Calculated properties

According to HSE06 hybrid DFT, Pd on the Mg site in magnesia (net spin 1 μB at charge +1 and 2 μB at charge 0) has a (1+/0) defect level above the top of the valence band of 2.24 eV and a (1+/0) defect level below the bottom of the conduction band of 4.30 eV.
According to PBEsol on HSE06 geometries, the Fe–Li complex (Fe_{Ga}–Li_{Ga}) in gallium(III) nitride (charge -1, spin 3, about Cs symmetry, nucleus: Ga with 4 N at 1.92 to 1.95 Å, 5.23 Å from the atom with the most spin) (remark: a state with opposed spins is lower; not HSE06's ground state; not a gapped ground state in this method) has a ⁶⁹Ga quadrupole coupling constant of 9.36 MHz and a net spin within the atom's Voronoi cell of 0.000 electrons.
At the PBEsol ΔSCF on r2SCAN+rVV10 geometries level, an S atom (in CH3O3S; bonded to 3 O and C; accepting an H bond from O) of the adsorbed product of the step OH* + MeSO3H → O3SMe* + H2O on hydroxylated rutile SnO2(110), with 4.7 terminal OH and 4.7 bridging OH per nm² (coverage 0.78 per nm²) (remark: its lab check passed, but had no case like this; the product may have lower forms) shows a S 2p3/2 core ionization energy (relative to the vacuum level of the surface with no adsorbate, calibrated using one experimental peak) of 173.10 eV.
At the harmonic transition-state theory on optB88-vdW//rev-vdW-DF2 level, the reaction SiH3N(CH3)2* → N(CH3)2* + SiH3* on Si-terminated CoSi2(111) precovered with 3.4 (EtCp) per nm² (1.49 nm² cell) (remark: the same calculation in rev-vdW-DF2 missed its lab check on clean surfaces' barriers; the layer has a lower arrangement that the search missed; may be too fast, as any rise to the separated fragments isn't counted) shows a 200 °C forward rate constant, log10(k/s⁻¹) of -5.5, a 300 °C forward rate constant, log10(k/s⁻¹) of -2.9, a 400 °C forward rate constant, log10(k/s⁻¹) of -1.0 and a decadic logarithm of the reactive sticking coefficient at 300 °C in the absence of blocking by the layer of -14.5.
At the r2SCAN+rVV10 level, W(CO)6 on Si(110) terminated by one H atom per surface Si atom (coverage 0.80 per nm², intact) shows a sum of the net atomic Bader charges over the adsorbate of -0.03 e and an adsorption-induced change in vacuum level, ΔE_vac of -0.04 eV.
According to HSE06-D3(BJ)//r2SCAN+rVV10, the etch step (*N)2(*NH)Si(NH2) + HF(g) → (*N)(*NH)SiF(NH2) + *NH (HF breaking the Si-N back bond (to *N), with a neighbouring group of the surface as the proton's relay) on non-crystalline Si3N4 with surface concentrations [NH2] = 4.3 nm⁻² and [NH] = 4.3 nm⁻² (at the Si that starts bonded to N at 1.71, N at 1.71, N at 1.81 and N at 1.85 Å, whose 1.85 Å bond breaks, 1.16 nm² cell) (remark: not checked against measurements; its edge-sharing tetrahedra may be unusually reactive; one patch of a glass that a learned potential made; one site of one small amorphous model; the surface is metastable, as it has a lower form) has a reaction energy from separated reactants to product of -2.12 eV.
At the LAK on r2SCAN geometries level, a Ga atom (bonded to 4 O; 3.62 Å from the defect) at an O vacancy with one H 2.2 Å away (charge -1; as H on metal; the missing O was bonded to 1 Ga and 3 Zn; the metals nearest to the vacant site are Zn at 1.5 Å, Zn at 1.9 Å, Zn at 2.1 Å, Ga at 2.3 Å and Ga at 3.4 Å) in amorphous Ga-Zn oxide (Ga:Zn = 1:1) (remark: such values missed their lab check; a learned potential made the glass; the structure isn't a minimum in HSE06; metals trap two of the electrons) shows a ⁷¹Ga NMR quadrupolar coupling parameter C_Q of 10.1 MHz.
At the DD-r2SCAN level, the Al–S complex (Al_{Ge}–S_{Ge}) in germanium (net spin 1 μB at charge 0 and 0 μB at charge -1) (remark: it has rearranged away from the named sites; from an extrapolated curve; such values missed their lab check) shows a relaxation energy in charge state 0, from the equilibrium geometry of charge state -1 of 0.58 eV.
According to ωB97M-V//ωB97X-D3(BJ), the gas-phase protolysis In(CH3)3 + CH3CH2OH → In(CH3CH2O)(CH3)2 + CH4 has an enthalpy of reaction at 298 K of -70.7 kJ mol⁻¹, a ΔG of reaction at 100 °C and 1 bar of -57.3 kJ mol⁻¹, a ΔG of reaction at 200 °C and 1 bar of -53.3 kJ mol⁻¹, a ΔG of reaction at 300 °C and 1 bar of -49.2 kJ mol⁻¹ and a ΔG of reaction at 400 °C and 1 bar of -45.0 kJ mol⁻¹.
According to HSE06 on r2SCAN+rVV10 geometries, an α-In2Se3-type monolayer of GaInSe3 (Se-Ga-Se-In-Se from the bottom) (the polar form is the one with its fourfold metal below, in a form with sixfold metals and the middle anion centred (AbCaB), on the polar form's lattice) (remark: not checked against measurements) has an E − E_polar of 594.49 meV per 5-atom cell.
According to B2GP-PLYP-D3(BJ)//ωB97X-D3(BJ), the gas-phase dissociative ionization e⁻ + Hf(NH2)(NMe2) → Hf(NH2) + NMe2⁺ (rearranged) + 2 e⁻ (remark: not checked against measurements) has a 0 K thermochemical threshold energy of 9.80 eV.
At the optB86b-vdW on r2SCAN geometries level, Ru diffusion by exchange with a vacancy in rhodium aluminide (Pm-3m, cubic) (on Rh's site, paired with a vacancy of Rh) (remark: not checked against measurements; activation energies built on it missed their lab check) shows an activation energy for migration in three dimensions of 3.86 eV and a highest saddle-point energy for solute jumps, relative to the most stable solute–vacancy pair of 3.86 eV.
At the G0W0@ωB97X-D3(BJ)//ωB97X-D3(BJ) level, gaseous Hf(NH2)(NMe2) (name: amido(dimethylamido)hafnium) (remark: not checked against measurements) shows an electron binding energy of occupied level 13, numbered downward from the highest with degenerate levels taken together of 27.3 eV.
At the optB86b-vdW level, a bilayer of SnSSe (S-Sn-Se from the bottom) in AbC CaB stacking (sites lettered from the bottom, anions in capitals) (remark: not checked against measurements; sensitive to the choice of valence shells) shows a relative stacking energy (AbC AbC taken as zero) of 92.33 meV per unit cell and a distance from the top atomic plane of the lower layer to the bottom atomic plane of the upper layer of 3.709 Å.
According to BEEF-vdW on rescaled rev-vdW-DF2 geometries, N(ads) layer on the stepped Mo(321) surface (5.4 N atoms/nm²) (remark: the same calculation in rev-vdW-DF2 missed its lab check on pure metals) has a mean adsorption energy per N atom, N taken from gaseous NH3 minus 3/2 H2, negative if exothermic of -0.81 eV.
According to r2SCAN+rVV10, the etch reaction TiO2(s) + 4 iPrOH(g) → Ti(OiPr)4(g) + 2 H2O(g) of bulk TiO2 (P42/mnm) has an energy change of the overall reaction per etched atom of 0.76 eV.